Computed values

Task: estimate the r2SCAN result for Ca2[B3O4(OH)4]Cl (P21/c).
Answer: me* (DOS) 0.57 m₀, electron effective density of states (Nc) at 300 K 1.1e+19 cm⁻³, ΔE to next CB 0.51 eV, hole effective mass 10 m₀, DOS effective mass m*_DOS (holes) 7.4 m₀ and effective density of states in the valence band at 300 K 5e+20 cm⁻³

Task: estimate the r2SCAN+rVV10 result for the aluminum zirconium bromide AlZrBr7 (#7).
Answer: me* (DOS) 13 m₀, electron effective density of states (Nc) at 300 K 1.2e+21 cm⁻³, ΔE to next CB 0.00 eV, hole effective mass 12 m₀, DOS effective mass m*_DOS (holes) 11 m₀ and effective density of states in the valence band at 300 K 9.3e+20 cm⁻³

Q: What does r2SCAN give for Cm2GeMoO8 (#82)?
A: The me* (DOS) is 5.6 m₀, the electron effective density of states (Nc) at 300 K is 3.3e+20 cm⁻³, the separation between the lowest conduction band and the next one of the same spin is 0.05 eV, the energy separation to the opposite-spin conduction band minimum is 0.03 eV, the hole effective mass is 9.7 m₀ and the DOS effective mass m*_DOS (holes) is 16 m₀.

Task: estimate the r2SCAN+rVV10 result for TbAg3(CN)6·3H2O (#193).
Answer: me* (DOS) 0.81 m₀, electron effective density of states (Nc) at 300 K 1.8e+19 cm⁻³, ΔE to next CB 0.00 eV, hole effective mass 1.8 m₀, DOS effective mass m*_DOS (holes) 3.0 m₀ and effective density of states in the valence band at 300 K 1.3e+20 cm⁻³

Q: What does r2SCAN+rVV10 give for CsTlSiSe3 (#2)?
A: The me* (DOS) is 1.5 m₀, the electron effective density of states (Nc) at 300 K is 4.6e+19 cm⁻³, the ΔE to next CB is 0.88 eV, the hole effective mass is 1.6 m₀, the DOS effective mass m*_DOS (holes) is 1.6 m₀ and the effective density of states in the valence band at 300 K is 5.1e+19 cm⁻³.

Q: What does r2SCAN+rVV10 give for RbK3Au2Bi2 intermetallic (#6)?
A: The me* (DOS) is 0.41 m₀, the electron effective density of states (Nc) at 300 K is 6.7e+18 cm⁻³, the ΔE to next CB is 0.25 eV, the hole effective mass is 1.8 m₀, the DOS effective mass m*_DOS (holes) is 2.0 m₀ and the effective density of states in the valence band at 300 K is 7.3e+19 cm⁻³.

Task: estimate the r2SCAN result for β-bismuth niobate.
Answer: me* (DOS) 1.7 m₀, electron effective density of states (Nc) at 300 K 5.7e+19 cm⁻³, ΔE to next CB 0.03 eV, hole effective mass 1.7 m₀, DOS effective mass m*_DOS (holes) 3.1 m₀ and effective density of states in the valence band at 300 K 1.4e+20 cm⁻³

Q: What does r2SCAN+rVV10 give for Tl3ScS3 (P21/m)?
A: The me* (DOS) is 0.53 m₀, the electron effective density of states (Nc) at 300 K is 9.7e+18 cm⁻³, the ΔE to next CB is 0.00 eV, the hole effective mass is 0.43 m₀, the DOS effective mass m*_DOS (holes) is 0.92 m₀ and the effective density of states in the valence band at 300 K is 2.2e+19 cm⁻³.

Task: estimate the r2SCAN result for the barium mercury zinc fluoride BaHgZnF6 (#149).
Answer: me* (DOS) 0.70 m₀, electron effective density of states (Nc) at 300 K 1.5e+19 cm⁻³, ΔE to next CB 4.42 eV, hole effective mass 11 m₀, DOS effective mass m*_DOS (holes) 14 m₀ and effective density of states in the valence band at 300 K 1.3e+21 cm⁻³

Task: estimate the r2SCAN result for the rubidium praseodymium chromium oxide RbPrCr2O8 (#164).
Answer: me* (DOS) 3.6 m₀, electron effective density of states (Nc) at 300 K 1.7e+20 cm⁻³, ΔE to next CB 0.00 eV, hole effective mass 4.6 m₀, DOS effective mass m*_DOS (holes) 7.0 m₀ and effective density of states in the valence band at 300 K 4.6e+20 cm⁻³

Task: estimate the r2SCAN result for the rubidium copper palladium fluoride Rb2Cu3PdF12 (#166).
Answer: me* (DOS) 7.9 m₀, electron effective density of states (Nc) at 300 K 5.6e+20 cm⁻³, separation between the lowest conduction band and the next one of the same spin 0.01 eV, hole effective mass 14 m₀, DOS effective mass m*_DOS (holes) 16 m₀ and effective density of states in the valence band at 300 K 1.6e+21 cm⁻³

Task: estimate the r2SCAN+rVV10 result for C10H10O7 (P-1).
Answer: me* (DOS) 5.3 m₀, electron effective density of states (Nc) at 300 K 3.1e+20 cm⁻³, ΔE to next CB 0.07 eV, hole effective mass 16 m₀, DOS effective mass m*_DOS (holes) 13 m₀ and effective density of states in the valence band at 300 K 1.2e+21 cm⁻³

Task: estimate the r2SCAN result for Tl2BaZnF6 (R-3).
Answer: me* (DOS) 1.2 m₀, electron effective density of states (Nc) at 300 K 3.1e+19 cm⁻³, ΔE to next CB 0.94 eV, hole effective mass 4.2 m₀, DOS effective mass m*_DOS (holes) 6.9 m₀ and effective density of states in the valence band at 300 K 4.5e+20 cm⁻³

Q: What does r2SCAN+U+rVV10 give for Fe2IrBr8 (Cm)?
A: The me* (DOS) is 14 m₀, the electron effective density of states (Nc) at 300 K is 1.3e+21 cm⁻³, the separation between the lowest conduction band and the next one of the same spin is 0.14 eV, the hole effective mass is 4.5 m₀, the DOS effective mass m*_DOS (holes) is 4.3 m₀ and the effective density of states in the valence band at 300 K is 2.2e+20 cm⁻³.

Task: estimate the r2SCAN+rVV10 result for Bi5O7Br (#64).
Answer: me* (DOS) 1.6 m₀, electron effective density of states (Nc) at 300 K 5e+19 cm⁻³, ΔE to next CB 0.03 eV, hole effective mass 2.3 m₀, DOS effective mass m*_DOS (holes) 3.4 m₀ and effective density of states in the valence band at 300 K 1.6e+20 cm⁻³

Task: estimate the r2SCAN+rVV10 result for beryllium selenide (BeSe) (#129).
Answer: me* (DOS) 0.50 m₀, electron effective density of states (Nc) at 300 K 8.9e+18 cm⁻³, ΔE to next CB 1.08 eV, hole effective mass 0.66 m₀, DOS effective mass m*_DOS (holes) 1.9 m₀ and effective density of states in the valence band at 300 K 6.6e+19 cm⁻³